As2CsK5 in P3m1, #156 | HSE06 hybrid DFT | computed lowest direct bandgap: 0.753 eV | hole effective mass (harmonic mean over directions): 1.784 m_0
tetragonal AGS, ε = +3% along [100], all other strain components zero | HSEsol | computed lowest direct bandgap: 2.061 eV; vs experimental value: unstrained AgGaS2 (chalcopyrite, I-42d): band gap = 2.6 eV (direct, approximate)
Na3LiS4 in Amm2 | vdW-DF3-opt2 | computed lowest direct bandgap: 1.702 eV
caesium tribromide in R-3m, #166 | DFT (PBEsol) | computed lowest direct bandgap: 2.458 eV
hexagonal yttrium(III) oxide in P-3m1, #164 | B3PW91 | computed lowest direct bandgap: 6.411 eV; vs experimental value: Y2O3 (cubic, Ia-3): band gap = 5.6 eV
layered perovskite K2O7SrTa2, -3% strain applied along the [110] axis | rev-vdW-DF2 | computed lowest direct bandgap: 2.713 eV
Mg8SeTe7 in Fmm2, #42, -0.75% (100) biaxial strain | DD-RSH-CAM | computed lowest direct bandgap: 3.551 eV
MgSTe3Zn3 in Amm2, #38, -1% strain applied along the [100] axis | HSE06 hybrid DFT | computed lowest direct bandgap: 1.359 eV | hole effective mass (harmonic mean over directions): 0.318 m_0 | energy difference ΔE with respect to the unstrained lattice: 0.550 meV per atom | axial stress under uniaxial loading (tensile positive): -0.586 GPa
orthorhombic perovskite calcium zirconium oxide, +2.4% (010) biaxial strain | HSE06 hybrid DFT | computed lowest direct bandgap: 5.495 eV | energy difference ΔE with respect to the unstrained lattice: 15.26 meV per atom | average of the two in-plane principal stresses (tension taken as positive): 7.941 GPa
C6H14N8NiO2 in P2_1/c, #14, P = 4 GPa | r²SCAN+rVV10 | computed lowest direct bandgap: 1.527 eV
CuHgO in P2_1/m, #11 | r2SCAN meta-GGA | computed lowest direct bandgap: 0.458 eV
HfO8Si2Sn in I-4m2, #119 | HSE06 hybrid DFT | computed lowest direct bandgap: 4.654 eV
C6H16ClN in P31c, #159, P = 1 GPa | CAM-B3LYP | computed lowest direct bandgap: 10.75 eV
BaPb2Te3 in P-3m1, #164 | HSE06 hybrid DFT | computed lowest direct bandgap: 1.793 eV | arithmetic mean of the Voigt and Reuss shear moduli: 21.72 GPa | Hill-averaged Young's modulus: 54.63 GPa | single-crystal elastic constant C11: 63.56 GPa | single-crystal elastic constant C12: 17.05 GPa | single-crystal elastic constant C13: 29.70 GPa
Cs2HfBr5I in I4mm | DFT (PBEsol) | computed lowest direct bandgap: 2.655 eV
C20H18 in C2, +1.2% biaxial strain in the (001) plane | B1WC | computed lowest direct bandgap: 4.242 eV
HgS2SeZn2 in R3m, #160 | SCAN0 | computed lowest direct bandgap: 1.865 eV
PX-phase lead titanium oxide | HSE06 hybrid DFT | computed lowest direct bandgap: 3.479 eV
Ag2CdS2Se2Si in C2, #5, ε = +1.6% along [010], all other strain components zero | B3LYP | computed lowest direct bandgap: 2.090 eV
CdHg4SeTe4 in Imm2, #44, (001)-plane biaxial strain: -3%, cell clamped out of plane | HSE06 hybrid DFT | computed lowest direct bandgap: 0.217 eV | energy difference ΔE with respect to the unstrained lattice: 18.72 meV per atom | average of the two in-plane principal stresses (tension taken as positive): -3.146 GPa
Br4Cs2F2Pb in I4/mmm, #139 | Hartree-Fock | computed lowest direct bandgap: 8.379 eV
Cu2HgSiSSe3 in Cm | HSE06 hybrid DFT | computed lowest direct bandgap: 1.166 eV | hole effective mass (harmonic mean over directions): 0.330 m_0
TlHBr2 in I4/mcm, +1.5% shear strain between [110] and [001] | HSEsol | computed lowest direct bandgap: 3.312 eV | hole effective mass (harmonic mean over directions): 0.593 m_0
β-trisilicon tetranitride, -2.4% strain applied along the [0001] axis | DFT-LDA | computed lowest direct bandgap: 4.673 eV; vs experimental value: unstrained Si3N4 (c (cubic), Fd-3m): band gap = 4.8 eV
LuN4O2Ta2Y in Fmm2, #42 | mBEEF | computed lowest direct bandgap: 1.336 eV
Ag2Se3Sn in Cmc2_1, #36 | DFT (PBEsol) (remark: doubtful: the gap is so narrow that the bands may be crossed or inverted) | computed lowest direct bandgap: 0.026 eV
Hf2S5SeSn in P3m1, #156, (0001)-plane biaxial strain: +3%, cell clamped out of plane | HSE06+D3 | computed lowest direct bandgap: 2.252 eV | hole effective mass (harmonic mean over directions): 0.345 m_0 | energy difference ΔE with respect to the unstrained lattice: 19.92 meV per atom | average of the two in-plane principal stresses (tension taken as positive): 4.388 GPa
AgH4NSe4W in I-4, #82 | DD-RSH-CAM | computed lowest direct bandgap: 2.600 eV | median of the optical transition energies: 5.281 eV
AgBCdHgSe4 in I-4, #82, +3% strain applied along the [100] axis | GW (G₀W₀@r²SCAN) | computed lowest direct bandgap: 0.670 eV
BiLaO6Pb2 in C2/m, #12 | evGW0@r²SCAN | computed lowest direct bandgap: 3.079 eV
BiH3 in Ama2, #40 | sX-LDA | computed lowest direct bandgap: 3.185 eV
hexagonal chromium disilicide, -1% strain applied along the [11-20] axis | DFT-LDA | computed lowest direct bandgap: 0.526 eV; vs experimental value: unstrained CrSi2 (P6222): smallest direct gap = 0.67 eV (optical absorption)